First-principles data

rev-vdW-DF2 run on adsorbed Ni(CO)4 on Si-terminated NiSi2(111) carrying 5.2 pre-adsorbed I per nm², 1.15 nm² cell finished: Ni–C bond length in the adsorbate = 1.81 Å, C–O bond length in the adsorbate = 1.15 Å